Computed values

Calculations on LuBaTe2Br [P4/mmm] with DFT (PBEsol) yield a bulk modulus of 41 GPa.

Calculations on HfPbK2Se4 [P2/m] with r2SCAN meta-GGA yield a bulk modulus of 39 GPa.